We ran r2SCAN meta-GGA on PbIn2GeI4Br2 in No. 8 and found that its average distance from Ge to the nearest atom is 2.778 angstrom and its average distance from Pb to the nearest atom is 2.904 angstrom.